First-principles data

According to r²SCAN, PrCuIn [P-62m] has a free-carrier plasma frequency of 2.9 eV, an RMS Fermi speed of 0.34 ×10⁶ m/s, a density of states at the Fermi level for both spins of 0.62 per eV per atom, a λ of 0.43, a λtr of 0.46 and an energy below which phonons contribute 50% of the transport coupling constant λtr of 10 meV.